formula, space group, system, functional, remark, low-frequency dielectric constant, lab value
TiAsCl, No. 156, -, DFT (LDA), doubtful, 44, -
ScInO3, No. 8, -, DFT-PBEsol, -, 19, -
CsCaH3, Pm-3m, "+2% biaxial strain in the (111) plane, other dimensions held", r2SCAN+D4, -, 8, -
matlockite-type bismuth oxyiodide, -, -, PBE+D3(BJ), -, 44, -
TlCl, Cmcm, "+1% biaxial strain in the (100) plane, other dimensions held", DFT-PBEsol, -, 24, unstrained TlCl (phase not stated): static permittivity = 31.9 (at 1 MHz)
InAlN2, Pmn21, -, DFT-PBEsol, doubtful, 11, -
magnesium oxide (MgO), -, at 20 GPa, DFT-PBE, -, 8, MgO (Fm-3m) at ambient pressure: static permittivity = 10 (298 K)
CsCdBr3, P63/mmc, -, DFT (r2SCAN), -, 10, -
ordered Mg0.5Zn0.5O, No. 160, +1.2% equibiaxial strain in (0001), DFT-PBEsol, -, 8, -
Cu2WS4, P-42m, -3% biaxial strain in the (001) plane, PBE+D3(BJ), -, 7, -
boron nitride (BN), No. 216, -1.2% [110] uniaxial strain, DFT (r2SCAN), -, 7, "unstrained BN (cubic, F-43m): static permittivity = 7.1 (300 K, IR reflectivity)"
ordered Mg0.5Cd0.5Te, No. 156, "+1.5% equibiaxial strain in (0001), other strain components zero", DFT-PBEsol, doubtful, 10, -